Calculated properties

| compound | case | method | remark | result |
|---|---|---|---|---|
| adsorbed Al(CH3)3 on Mo(110) (cyclopentadienyl precoverage 2.3 nm⁻²) | supercell area of 1.75 nm² | RPBE//rev-vdW-DF2 | the same calculation in rev-vdW-DF2 missed its lab check on clean surfaces; an adsorbed state may be short-lived; it may split as it lands | E_ads (negative if bound) 0.19 eV |
| O2 adsorbed on fluorinated hexagonal La2O3(0001), with 15.0 F per nm² | coverage 0.83 per nm², intact | HSE06-D3//r²SCAN+rVV10 | not checked against measurements; one of several forms of this termination; the surface is metastable, as it has a lower form | adsorption energy E_ads (negative = exothermic) -0.14 eV |
| RhCl3 adsorbed on the Rh(111) surface precovered with 5.0 × 10^14 C2H5/cm² | supercell area of 1.01 nm² | rev-vdW-DF2 | this method missed its lab check on clean surfaces; an adsorbed state may be short-lived; it may split as it lands | E_ads (negative if bound) -3.81 eV; coverage-induced change in adsorption energy from the clean surface (positive if weaker) 1.11 eV |
| pyridine adsorbed on bare amorphous Al2O3 | intact molecule, surface coverage 0.90 nm^-2 | rev-vdW-DF2//r²SCAN+rVV10 | not checked against measurements; one small patch, and a learned potential made the glass; a bond of the surface opens | adsorption energy E_ads (negative = exothermic) -1.64 eV |